DFT results

GGA-PBEsol predicts that the (103) surface of Ni2CuZn2Si (P4/mmm) (no spin) has a surface formation energy of 1.5 J/m^2. r²SCAN+rVV10 gives RbPt3In5Ga (001) (#59) a surface formation energy of 0.1 J/m^2. r²SCAN gives W2Mo2C3 (001) (#31) a surface formation energy of 3.3 J/m^2. r²SCAN predicts that the (211) surface of Dy2Mn2O7 (Fd-3m) has a surface formation energy of 2.0 J/m^2. r²SCAN predicts that Ca3Rh4Ge13 (110) (#223) has a surface formation energy of 0.9 J/m^2. r²SCAN gives the (210) surface of antiperovskite Mn3NiN (Pm-3m) a surface formation energy of 1.7 J/m^2. r²SCAN gives Nb10Ge7 (20-21) (#162) a surface formation energy of 2.0 J/m^2. r²SCAN predicts that the (011) surface of K4P2O6·4H2O (Cc) has a surface formation energy of 0.4 J/m^2. r²SCAN+rVV10 gives KMoO3 (210) (#221) a surface formation energy of 1.4 J/m^2. LDA gives Sc6RuTe2 (21-31) (#189) a surface formation energy of 1.3 J/m^2. r²SCAN gives KGdOF2 (101) (#62) a surface formation energy of 0.6 J/m^2. GGA-PBEsol gives the (310) surface of Th2Ta2C3 (C2/m) a surface formation energy of 1.8 J/m^2. r²SCAN predicts that the (101) surface of TlAg16Ga7B8O32 (I-4) has a surface formation energy of 0.5 J/m^2. r²SCAN+rVV10 gives the (100) surface of LiAl5S8 (F-43m) (remark: may be polar) a surface formation energy of 0.7 J/m^2. r²SCAN predicts that Al2CO (211) (#122) has a surface formation energy of 2.2 J/m^2. r²SCAN+rVV10 gives Be4PoTe3 (230) (#31) a surface formation energy of 0.5 J/m^2.